- FeCu2Al4 (R-3m, no. 166), R-3m-ordered, unlike-pair fraction 50%: GGA-PBEsol ΔE relative to the R-3m ordered structure (100% unlike pairs) 61.86 meV per atom
- MgZr2Pt4Zn (R3m), R3m order with 25% unlike pairs: r2SCAN-L (remark: doubtful: it includes the strain energy of another functional's geometry) ΔE relative to the R-3m ordered structure (100% unlike pairs) 61.05 meV per atom
- VFe4AlSi2 (R3m, no. 160), R3m-ordered, unlike-pair fraction 25%: vdW-DF2 (remark: doubtful: it includes the strain energy of another functional's geometry) ΔE relative to the R-3m ordered structure (100% unlike pairs) 83.60 meV per atom
- La4ZnAg2Ga (R3m, no. 160), R3m-ordered, unlike-pair fraction 25%: BEEF-vdW (remark: doubtful: it includes the strain energy of another functional's geometry) ΔE relative to the R-3m ordered structure (100% unlike pairs) -9.370 meV per atom
- Co2PtAl4 (R3m, no. 160), R3m-ordered, unlike-pair fraction 75%: BEEF-vdW (remark: doubtful: it includes the strain energy of another functional's geometry) ΔE relative to the R-3m ordered structure (100% unlike pairs) -20.59 meV per atom
- TiNb2Ru4Al (R-3m, no. 166), R-3m-ordered, unlike-pair fraction 50%: SG4 (remark: doubtful: it includes the strain energy of another functional's geometry) ΔE relative to the R-3m ordered structure (100% unlike pairs) 12.48 meV per atom